| crystal | system | theory | remark | result |
|---|---|---|---|---|
| amorphous SiO2 with 4.1 OH per nm² | reaction C7H18NO2Si* + H* → C3H9N + C4H10O2Si* at a full inhibitor layer of (3-aminopropyl)triethoxysilane (bound by APTES + H* → SiC7H18NO2* + C2H6O; 1.4 per nm²), 1.45 nm² cell | ωB97M-V//r2SCAN+rVV10 | r2SCAN+rVV10 missed its lab check on layers' densities and losses; a higher saddle may lie on the way; one patch of a glass that a learned potential made; the saddle covers only part of the step; the slab has a lower form | activation barrier 2.76 eV |
| amorphous InGaZnO4 of low density (5.24 g/cm³) | Ga atom (bonded to 4 O; 3.46 Å from the defect) at an O vacancy holding one H (charge -1; as H on metal; the missing O was bonded to 2 In and 1 Ga; nearest metals In at 1.6 Å, In at 2.0 Å, In at 2.9 Å, In at 3.5 Å and Ga at 3.5 Å) | r2SCAN | such values missed their lab check; a learned potential made the glass; metals trap two of the electrons, and in HSE06 such forms are almost never as stable as charge +1 | quadrupole coupling C_Q of ⁷¹Ga 16.1 MHz; field-gradient asymmetry η 0.61 |